Simulation summary

DFT (PBEsol) predicts that In2AlGaTe4 (Cm) has an E_form of -0.28 eV per atom.

DFT (PBEsol) gives Sr2TaNO3 (Cmcm) (-3.6% biaxial strain in the (010) plane) (remark: doubtful) a mean clamped-ion dielectric constant of 6.177 and a long-wavelength refractive index n∞ averaged over polarisation directions of 2.485.

hybrid DFT (HSE06) predicts that wurtzite MgTe has a wavenumber of the lowest-lying optical phonon at the Brillouin zone centre (negative if imaginary) of 41.30 1/cm.

hybrid DFT (HSE06) predicts that MgSiO3 (R32) (at 2 GPa) has a calculated direct band gap of 7.501 eV. Measurements on MgSiO3 (enstatite, Pbca) at ambient pressure find a band gap of 8.8 eV (300 K, normal-incidence specular reflectance).

HISS gives AgMn2GaTe4 (I-42m) (on the lattice of AgMn2InTe4) a magnetic moment per atom of 0.00 μB/atom.

DFT (PBEsol) predicts that ordered CdS0.25Te0.75 (I-42m) has an E_form of -0.43 eV per atom.

r2SCANh gives Ba2Zn2AsSbF2 (P4mm) a calculated direct band gap of 0.649 eV.

PET-OMat-S (machine-learned potential) gives Nb4TaTi3Si4 (C2/m) an elastic-constant Debye temperature TD of 481.0 K.

DFT (r2SCAN) predicts that Rb2Li2HfSe4 (C222) (remark: doubtful: two programs disagree under PBEsol) has a conduction-band effective mass of 1.12 mₑ.

DFT (PBEsol) gives CaHOAt (C2/m) an E_form of -1.86 eV per atom.

DFT (PBEsol) predicts that CoCuPd8 (Cmmm) has a bulk modulus B of 201 GPa.

DFT (PBEsol) predicts that VRuPt2 (P4/mmm) has a wavenumber of the lowest-lying optical phonon at the Brillouin zone centre (negative if imaginary) of 97.33 1/cm.

HSE06+D3(BJ) predicts that NbOIBr2 (C2) has a bulk modulus B of 19 GPa.

DFT (r2SCAN) gives Pt3Pd3Ag3InGa2 (Cmm2) a cell volume per atom of 15.8 Å^3/atom.

hybrid DFT (HSE06) gives Ti2Ge5C7 (R3m) (on the lattice of Ti2Si5C7) a calculated direct band gap of 2.243 eV.

LAK gives SrAg5 (P6/mmm) (-1.5% biaxial strain in the (11-20) plane) a density of states within about 0.2 eV of the Fermi energy of 0.417 states/eV per atom.

DFT (PBEsol) predicts that Ti4NO (P2/m) has a wavenumber of the lowest-lying optical phonon at the Brillouin zone centre (negative if imaginary) of 163.3 1/cm.

DFT (PBEsol) predicts that VIr7 (Fm-3m) has a bulk modulus B of 371 GPa.

hybrid DFT (HSE06) gives Ge5SSeTe3 (Cm) (+2% biaxial strain in the (001) plane) (remark: without LO-TO splitting) a highest Γ-point phonon frequency of 262 1/cm.

MACE-MPA-0 (machine-learned potential) gives SrMgO2 (P4/nmm) a cell volume per atom of 14.2 Å^3/atom.

DFT (r2SCAN) gives Zr2Ti2GeSi (P4mm) (-1% biaxial strain in the (001) plane) a cell volume per atom of 17.6 Å^3/atom.

DFT (PBEsol) gives matlockite-type BaFCl (+1.2% shear strain between [001] and [110]) (remark: without LO-TO splitting) a highest Γ-point phonon frequency of 283 1/cm.

HISS gives rock-salt ZnTe (Fm-3m) a calculated electronic band gap of 0.00 eV. When ZnTe (F-43m) is measured, the band gap is 2.26 eV (bulk).

DFT (PBEsol) gives BaLa2O2 (I4/mmm) a cell volume per atom of 33.0 Å^3/atom.